According to r²SCAN molecular dynamics, one impact of a neutral 6.8 eV Xe atom on clean (111) surface of platinum (incident at 45° from the normal, on a line that passes 0.94 Å from Pt at the top and 1.90 Å from Pt at the top, slab at 0 K) (remark: one trajectory, not a mean) has a max. Xe depth relative to the highest host atom (positive below, negative above) of -1.87 angstrom, a smallest projectile–Pt internuclear distance during the collision of 2.31 angstrom and an energy of the most energetic Pt recoil in the target of 0.67 eV.